- intermetallic ZrAu in Cmcm, No. 63, same cell size and shape as ZrRh: PBEsol N(E) within ~0.2 eV of E_F 0.951 states/eV per atom, average v_F 2.708 10⁵ m/s, unscreened plasma energy averaged over polarisation directions 3.894 eV, ρ × λ (directional average) 11.32 10⁻¹⁶ Ω m²
- titanium oxide Ti4O in Pm-3m, No. 221: r²SCAN+rVV10 formation energy from the elements -1.2 eV per atom
- vanadium lead oxide VPbO2 in R-3m, No. 166: r2SCAN cell volume per atom 14 Å³/atom
- silver manganese indium telluride AgMn2InTe4 in I-42m, No. 121, biaxial ε_∥ = +0.75%, (001) plane: MS0 cell volume per atom 32 Å³/atom
- Pd7Te in Fm-3m: PET-MAD-S 1.6 (machine-learned potential) polycrystalline longitudinal sound velocity 4.134 km s⁻¹, polycrystalline shear wave velocity 1.610 km s⁻¹, Debye temperature from elastic constants 217.1 K
- magnesium bismuth oxide MgBi2O6 in P-31m, No. 162: PBEsol (remark: doubtful) orientationally averaged effective hole mass (harmonic average) 3.896 m₀
- manganese indium gallium carbide Mn6InGaC2 in Fm-3m, No. 225: HISS N(E) within ~0.2 eV of E_F 0.118 states/eV per atom, DOS spin polarization near E_F 78.77 %, highest spin moment of any atom 3.991 μB
- lead diselenide (PbSe2) in I4/mcm, No. 140: AM05 cell volume per atom 26 Å³/atom